Q: What does r²SCAN+rVV10 give for a freestanding Hf0.5Zr0.5O2 membrane with (112) faces and 8 cation layers, derived from the tetragonal P42/nmc polymorph (indexed on a 3.6 × 3.6 × 5.2 Å cell, Hf and Zr in alternate planes, in-plane lattice relaxed, with areas as cut, bare) (remark: not checked against measurements; the film left that phase as it relaxed, and what it became depends on the search)?
A: The average surface M–O_2c bond length is 2.00 Å, the average Bader charge of surface O_2c is -1.26 e, the average surface M–O_3c bond length is 2.11 Å and the average Bader charge of surface O_3c is -1.31 e.